[HSE06 (partly with r²SCAN force constants) + T-matrix and Boltzmann transport] 3C-SiC, substitutional Y impurity at the Si site (Y_Si), within the relaxation time approximation at 300 K, 1 × 10^20 defects per cm^3, each with charge +1 and 2 unpaired electrons, no scattering by free carriers (remark: the same calculation in r2SCAN missed its lab check on dopants that give free carriers; the defect's scattering is probably a little low; leaves out scattering by the defect's spin or reorientation; may not be converged in the phonon mesh; from a small supercell, whose images affect the defect strongly): cut-off frequency below which phonon modes account for 50% of the lattice heat conduction = 4.2 THz, MFP below which phonons contribute 50% of the lattice thermal conductivity = 190 nm
[hybrid DFT (HSE06)] wurtzite AlN (space group P63mc, hexagonal), substitutional Li impurity at the Al site paired with a substitutional Mg impurity at the Al site (Li_Al–Mg_Al), lowest-energy configuration for each charge state (remark: not checked against measurements): shift of the defect formation energy on -1.5% hydrostatic volume change, q = -1, Fermi level pinned at the valence band maximum = 178 meV, shift of the defect formation energy on +1.5% hydrostatic volume change, q = -1, Fermi level pinned at the valence band maximum = -186 meV, formation energy at -2% (001) biaxial strain relative to the unstrained crystal, charge state -1, Fermi level at the valence band maximum = 606 meV, formation energy at +2% (001) biaxial strain relative to the unstrained crystal, charge state -1, Fermi level at the valence band maximum = -708 meV, change in defect formation energy at -1% strain under uniaxial stress along [100] for charge state -1, most favorable orientation, Fermi level at the VBM = 102 meV, change in defect formation energy at +1% strain under uniaxial stress along [100] for charge state -1, most favorable orientation, Fermi level at the VBM = -147 meV
[hybrid DFT (HSE06)] interstitial O atom in the vicinity of the a-HfO2/a-In2O3 interface, 3.4 Å deep in the a-HfO2 layer measured from interface 2, with bonds to 3 Hf and 1 O when charged 0, and to 3 Hf when charged -2 (remark: one site in one model; a metastable level; its depth differs with its charge; this method missed its lab check): (-1/-2) charge transition level above the VBM of amorphous In2O3 = 1.96 eV, trap level (-1/-2) below EC of a-In2O3 = 0.08 eV, (-1/-2) charge transition level above the VBM of amorphous HfO2 = 1.98 eV, trap level (-1/-2) below EC of a-HfO2 = 3.57 eV
[HSE06//r²SCAN+rVV10] previously bare (111) facet of bixbyite-phase Y2O3 on which O atoms at an areal density of 1.5 nm⁻² have each been replaced with 2 Br, 1.94 nm^2 surface supercell: valence-band maximum (VBM) of the upper half-slab on the absolute vacuum scale = -7.73 eV, E_LUMO − E_vac for the upper half of the slab = -2.03 eV